Computed values

compound	case	method	remark	water coverage [H2O per nm²]
the (110) surface of non-polar orthorhombic (Pbcn) HfO2	with water at a chemical potential of -1.5 eV from a free molecule's energy at 0 K, lowest termination found	r²SCAN+rVV10	not checked against measurements	5.1